Simulation summary

cubic bismuth monoselenide (BiSe) in F-43m / PBE+D4 (remark: doubtful: it includes the strain energy of another functional's geometry) / energy difference ΔE with respect to the P-3m1 phase: 498.9 meV atom⁻¹
SnSi2 in P6/mmm / PET-OMAD-S (machine-learned potential) / energy difference ΔE with respect to the P-3m1 phase: 157.0 meV atom⁻¹